DFT results

wurtzite aluminum nitride, lithium-hydrogen pair (Li_Al–Hᵢ), charge +1, spin 1, about Cs symmetry, nucleus: N with 4 Al at 1.87 to 1.90 Å, 2.91 Å from the atom with the most spin, mean of 2 alike by r2SCAN on HSE06 geometries (remark: the ground state is unsure) → quadrupolar coupling constant C_Q for nitrogen-14 0.30 MHz, local spin population from Voronoi analysis 0.058 electrons
wurtzite gallium nitride, indium-lithium pair (In_Ga–Li_Ga), charge 0, spin 1, about C1 symmetry, nucleus: N with 3 Ga at 1.94 to 1.96 Å and 1 Li at 2.26 Å, with the most spin by r2SCAN on HSE06 geometries → quadrupolar coupling constant C_Q for nitrogen-14 3.10 MHz, local spin population from Voronoi analysis 0.631 electrons